Calculated properties

Compound; Space group; Case; Method; Remark; Result; measured
As1 Cd1 Cl6 Tl1; P312; -; HSE06; -; calculated lowest direct band-gap energy E_dir 3.972 eV; -
Li3VSe4; P-43m; -; M11-L; -; calculated lowest direct band-gap energy E_dir 2.063 eV; -
Co1 H6 Y1; R-3m; -; HSE06; -; calculated lowest direct band-gap energy E_dir 3.479 eV; -
Si4GeSn3; P2; +1.2% uniaxial strain along [001]; HSE12s; doubtful; calculated lowest direct band-gap energy E_dir 0.214 eV; -
Cl1 Cs3 F2; P-3m1; -; B3LYP; -; calculated lowest direct band-gap energy E_dir 6.554 eV; -
Fr2ZnCdI6; P-3m1; -; DD-r2SCANH; -; calculated lowest direct band-gap energy E_dir 4.064 eV; -
Mg2 S1 Se1; R-3m; biaxially strained by +1% in the (0001) plane; evGW0@r2SCAN; -; calculated lowest direct band-gap energy E_dir 4.429 eV; -
stannite Cu2ZnSnSe4; -; -; B3PW91; -; calculated lowest direct band-gap energy E_dir 0.937 eV; Cu2ZnSnSe4 (I-4): band gap = 1.05 eV (single crystal, electrolyte electroreflectance)
K1 S1 Tl1; P3m1; lattice fixed to that of RbTlS; r2SCAN; -; calculated lowest direct band-gap energy E_dir 1.915 eV; -
Al4NAs2P; P3m1; -; r2SCAN; -; calculated lowest direct band-gap energy E_dir 0.272 eV; -
Ba1 Cu1 S3 Y1; Cmcm; [001], [010] shear strain component = +3.38%; HISS; -; "calculated lowest direct band-gap energy E_dir 2.808 eV; ΔE vs. the undeformed cell 0.943 meV per atom; shear component of the stress tensor 0.408 GPa"; -
Al1 As3 Ga3 P1; Pmm2; biaxially strained by -3% in the (001) plane; DD-r2SCANH; -; calculated lowest direct band-gap energy E_dir 2.137 eV; -
In2 N4 Sc1 Y1; Pmm2; -3% strain applied along the [001] axis; HSE06; -; calculated lowest direct band-gap energy E_dir 2.962 eV; -
Ba2 Br1 C1 I1 N2; Cm; -; optB86b-vdW; -; calculated lowest direct band-gap energy E_dir 3.986 eV; -
Al2 Ga2 P3 Sb1; Amm2; lattice fixed to that of Ga2Al2As3Sb; HSE06; -; calculated lowest direct band-gap energy E_dir 0.702 eV; -
AgTlTe; Cmcm; -; B1WC; -; calculated lowest direct band-gap energy E_dir 1.077 eV; -
Cd1 Se1 Sn1 Te1; P63mc; -; M06-SX; -; calculated lowest direct band-gap energy E_dir 0.939 eV; -
Cd5 S3 Se1 Te1; Imm2; -; HSE06; -; calculated lowest direct band-gap energy E_dir 1.391 eV; -
Cd2 O4 Sn1; C2/m; -; HSE06; -; calculated lowest direct band-gap energy E_dir 2.014 eV; -
K1 Li1 Te1; P-6m2; -; DSH; -; calculated lowest direct band-gap energy E_dir 3.705 eV; -
O3 S1; Pnma; -; HSE06; doubtful: it relaxed to a cell whose proportions differ from the given one's by over 8%; calculated lowest direct band-gap energy E_dir 2.506 eV; -
AlTe; R-3m; started as C2/m; r2SCAN50; -; calculated lowest direct band-gap energy E_dir 4.400 eV; -
LaLuCu2O2Te2; P4mm; -; PBEsol+U; -; calculated lowest direct band-gap energy E_dir 1.380 eV; -
Ge1 Pb4 Te5; I4/mmm; lattice fixed to that of Pb4SnTe5; HSE06; -; calculated lowest direct band-gap energy E_dir 1.221 eV; -